{"formula": "In8 La2 Zn1", "sg": "P4/mmm", "xc": "r2SCAN", "average atomic basin volume of lanthanum from Bader analysis [Å3]": 23.8, "average atomic basin volume of zinc from Bader analysis [Å3]": 17.7, "average atomic basin volume of indium from Bader analysis [Å3]": 27.8}
{"formula": "Ag1 As1 Sr1", "sg": "P-62m", "xc": "r2SCAN", "average atomic basin volume of strontium from Bader analysis [Å3]": 18.8, "average atomic basin volume of silver from Bader analysis [Å3]": 22.8, "average atomic basin volume of arsenic from Bader analysis [Å3]": 29.9}